Computed values

Formula	Space group	System	Theory	Result
ordered Cd0.75Zn0.25Se	Pm, no. 6	at 8 GPa	DFT (PBEsol)	average volume per atom 23.8 A^3/atom
Nb2CN	Pmmm, no. 47	-	DFT (PBE)	unit-cell edge length a 3.139 Å; cell length b 6.311 Å; c-axis length 8.925 Å; crystal density 7.957 g/cm3; mean nearest-neighbour distance 2.206 Å
Al2Sc3Y2N7	R3m, no. 160	+0.5% biaxial strain in the (0001) plane	DFT (PBEsol)	strain energy Es 0.729 meV atom⁻¹; average in-plane stress (tensile positive) 2.266 GPa
CuCo2Ti	P3m1, no. 156	-	DFT (r2SCAN)	magnetization M 0.87 μB/atom